Calculations on Na2CaHg (Pmmn) with r²SCAN+rVV10, from the optical spectrum yield a conduction-electron plasma energy of 4.04 eV.
With DFT-PBEsol, we obtain for Na3SbSeS3 (R3m) an electronic part of the relative permittivity (ε_el) of 5.36, a min. optical phonon freq. (Γ point) of 58 cm-1, a highest phonon frequency at Γ with the non-analytical term correction of 384 cm-1 and a frequency of Na vibrating in phase with its periodic images of 129 cm-1.
Calculations on PbTh2O2 (I4/mmm) with DFT-r2SCAN yield an enthalpy of formation of -2.70 eV atom⁻¹.
With r²SCAN+U, we obtain for LiNiO2 (P2_1/c) a magnetization M of 0.00 Bohr magnetons per atom.
Calculations on monoclinic ScOF (P21/c) with DFT-r2SCAN yield a magnetization M of 0.00 Bohr magnetons per atom.
Calculations on BaGe4 (I4/mmm) with DFT-r2SCAN yield an enthalpy of formation of -0.23 eV atom⁻¹.
With DFT-r2SCAN, we obtain for InZrTe2 (R-3m) a calculated density of 6.43 g/cm3, an E_coh per atom of 3.85 eV atom⁻¹ and an electronic DOS g(E_F) of 0.624 per eV per atom.
With DFT-r2SCAN, we obtain for ThNiAl (P-62m) an electrical resistivity due to phonon scattering at 300 K in the direction of highest conductivity, calculated with r²SCAN of 31.11 micro-ohm cm, a ratio of the largest to the smallest principal resistivity calculated with r2SCAN of 2.37, a r2SCAN electron-phonon resistivity at 77 K in the Ziman approximation of 9.81 micro-ohm cm, a temperature coefficient of resistivity (TCR) due to electron-phonon scattering at 300 K, calculated with r2SCAN of 0.35 % per K, a τ_Drude(300 K) of 13.3 fs and a r2SCAN plasma frequency of 2.70 eV.
Calculations on Y3Si2C2 (Cmmm) with r²SCAN+rVV10 yield a solar absorptance α_s (flat surface) of 54 %, a plasmonic quality factor −ε_1/ε_2 at 633 nm of 0.00, a reflectivity at 633 nm of 43 %, a visible light transmittance of a film 10 nm thick of 35 %, a ΔR between polarizations at 633 nm of 4 points and an imaginary part of the interband dielectric function averaged over 800–2500 nm of 19.5.
Calculations on TbTa4C5 (R-3m) with PBEsol, at 300 K with vibrations yield a mean atomic volume at T = 300 K from the PBEsol functional with lattice vibrations of 11.80 Å³ per atom.
With DFT-PBEsol, we obtain for LuYRh2 (Fm-3m) a calculated density of 10.41 g/cm3 and an electronic DOS g(E_F) of 0.41 per eV per atom.
Calculations on KInCl4 (I4_1/a) with an optimally tuned hybrid (PBE-based, with a spin-orbit correction) yield an offset of the lowest direct gap above the band gap, calculated with the optimally tuned hybrid of 0.00 eV.
Calculations on CdTlSb (Pnma) with HISS yield a theoretical HISS band gap of 0.00 eV.
Calculations on Pd3PbH (Pm-3m) with DFT-r2SCAN yield a volume per atom of 14.0 Å³ per atom.
With DD-r²SCANH with spin-orbit coupling, we obtain for TlCl (Cmcm) an excess of the smallest direct bandgap over the fundamental bandgap at the DD-r2SCANH level of 0.11 eV.
Calculations on Ni2InSbO6 (R3) with r²SCAN+U, averaged at 300 K yield a direction-averaged hole mass of 7.83 m_e.